Computed values

Compound, Symmetry, Case, Method, Remark, Result, lab value
Fe, -, "slab model of the (111) surface, t ≈ 10 Å, outermost Fe atoms replaced with Ru", PBEsol, doubtful, density of states within about 0.2 eV of the Fermi level 1.240 states/eV per atom; spin polarisation near the Fermi level 4.29 %; largest spin moment on one atom 0.853 μB, -
MoRu, No. 187, "(11-20) face, 5.5-Å-thick slab", BLYP, doubtful: it includes the strain energy of another functional's geometry, surface energy 2.08 J/m², -
Sn2SiGe3, No. 156, "neutral missing Sn atom (site 2 of 2), 24-atom host supercell", r²SCAN, -, density of states within about 0.4 eV of the Fermi level 0.243 states/eV per atom, -
GaP, -, "Ge on the P site, 1 in every 16 substituted", PBE, -, substitution energy 1.60 eV, -
AlB2-type VB2, P6/mmm, -, SCAN, -, density of states within about 0.4 eV of the Fermi level 0.370 states/eV per atom, -
Ge7Si3, No. 8, "P on the Si site (site 2 of 3), 1 in every 9 substituted", PBEsol, -, lattice constant a 6.889 Å; lattice constant b 3.967 Å; lattice constant c 16.24 Å; mean distance from the doped site to its 4 nearest neighbours 2.393 Å; change in volume per atom -0.235 %, -
Mg4AsBr5, No. 189, -, r²SCAN, -, electron effective mass 0.27 electron masses, -
PbSn4Te5, No. 139, "(110) face, 9.7-Å-thick slab", HSE06, -, ionization energy 4.50 eV, -
GeSc2Se2Te2, Imm2, "(010) surface, 5.7 Å film", r²SCAN, doubtful: it includes the strain energy of another functional's geometry, surface energy 0.21 J/m², -
BaCaCu4O4, No. 119, -, PBE, doubtful, hole mass (harmonic mean over directions) 4.318 m_e, -
GeSi3, No. 160, "neutral F interstitial, 32-atom cell, Si-rich growth conditions", PET-MAD-S 1.6 (machine-learned potential), -, formation energy -1.90 eV, -
Ru2PtNi, Pmmm, "(110) surface, 8.7 Å film", optB86b-vdW, -, work function 5.48 eV, -
In2SeS, No. 156, -, LDA, doubtful: the gap is so narrow that the bands may be inverted, hole mass (harmonic mean over directions) 0.087 m_e, -
Ti2CSn MAX phase, No. 194, "neutral antisite Ti on the Sn sublattice, 32 atoms per supercell, pure elements as reference", MACE-MPA-0 (machine-learned potential), -, formation energy 0.81 eV, -
HgZn5S3Se3, No. 156, "P on the S site (next to 3 Hg and 1 Zn), 1 in every 9 substituted", PBE, -, substitution energy 1.40 eV, -
2H-GaSb, -, "(10-10) face, 14.9-Å-thick slab", LDA, -, ionization energy 4.56 eV, GaSb (F-43m): ionisation energy 4.8 eV (photoemission threshold)
rock-salt ScSb, No. 225, "(001) face, 8.8-Å-thick slab", RPBE, -, density of states within about 0.2 eV of the Fermi level 0.164 states/eV per atom, -
In3As2P, No. 36, -, GFN1-xTB (tight binding), -, shear modulus (Hill average) 16.80 GPa; Young's modulus (Hill average) 45.95 GPa; Poisson's ratio (Hill average) 0.368; Vickers hardness (empirical estimate) 2.537 GPa; longitudinal speed of sound in a polycrystal 3.897 km/s; transverse speed of sound in a polycrystal 1.783 km/s, -
CuAl2, I4/mmm, "Ag substituting for Cu, 1 in 9", MACE-MPA-0 (machine-learned potential), doubtful: it includes the strain energy of another functional's geometry, substitution energy 0.48 eV, -
BiSbSe2Te, C2/m, "sheet, 2 layers", PBE+D3(BJ), -, calculated band gap 0.52 eV, "bulk BiSbSe2Te (phase not stated): band gap 0.3 eV (single crystal, approximate, bulk gap of topological insulator)"
Ti4HfCN4, No. 160, -, LDA, -, density of states within about 0.4 eV of the Fermi level 0.377 states/eV per atom, -
chalcopyrite LiInTe2, -, "neutral antisite Te on the In sublattice, 32 atoms per supercell, pure elements as reference", MACE-MPA-0 (machine-learned potential), -, formation energy 1.89 eV, -
ZnSiO3, No. 12, -, PBE, -, lattice constant a 12.31 Å; lattice constant b 2.855 Å; lattice constant c 5.818 Å; density 4.775 g/cm³; mean distance to the nearest neighbour 1.776 Å; β of the conventional cell 105.8 °, "ZnSiO3 (ilmenite, R-3): density 5.253 g/cm³ (X-ray density, powder X-ray diffraction)"
SnPtS2Se2, No. 6, -, PBE+D3(BJ), doubtful: the gap is so narrow that the bands may be inverted, hole mass (harmonic mean over directions) 0.295 m_e, -
HfTiSe2Te2, No. 6, -, r2SCAN+D3(BJ), -, density of states within about 0.2 eV of the Fermi level 0.275 states/eV per atom, -
SiGe7, No. 35, "Mn on the Ge site (site 4 of 4), -1% (110) epitaxial strain, dopant fraction 1/28", PBEsol, -, substitution energy 2.07 eV, -
GeSi5, No. 156, "neutral missing Si atom (site 4 of 5), 24-atom host supercell", PBEsol, -, calculated gap between filled and empty levels 0.000 eV, -
YSc2InN4, I4/mmm, -, r²SCAN, -, volume 12.7 Å³ per atom, -
SnSi2Ge3, I-4m2, -, MACE-MPA-0 (machine-learned potential), -, shear modulus (Hill average) 28.15 GPa; Young's modulus (Hill average) 73.62 GPa; elastic constant C11 106.8 GPa; elastic constant C12 35.69 GPa; elastic constant C13 50.70 GPa; elastic constant C33 86.41 GPa, -
TaTi, No. 221, -, EAM (force field), -, volume 17.8 Å³ per atom, -
ZrTiN2, R-3m, "Mo substituting for Ti, 1 in 7", PET-MAD-S 1.6 (machine-learned potential), -, substitution energy 3.19 eV, -
MoGe2, -, "slab model of the (001) surface, t ≈ 8 Å, outermost Ge atoms replaced with As", PBE, -, work function 4.73 eV, -